Calculated properties

formula	case	method	stockholder (Hirshfeld) charge on the O atom that carries no H [e]	lowest Hirshfeld spin population on a single F atom	maximum Hirshfeld atomic spin population for F	lowest Hirshfeld spin population on one C atom that bears no H	highest Hirshfeld spin population on one C atom that bears no H	Hirshfeld spin density on the OH group
gaseous Hhfac⁺	doublet, cation of: hexafluoroacetylacetone (enol)	ωB97X-D3(BJ)	-0.10	0.00	0.01	0.00	0.09	0.17